Computed values

At the DFT (r2SCAN) level, orthorhombic ordered VMo₀.₇₅W₀.₂₅ (space group Fmmm) shows a mean nearest-neighbour (NN) distance of tungsten for a coordination number of 8 of 2.658 angstrom.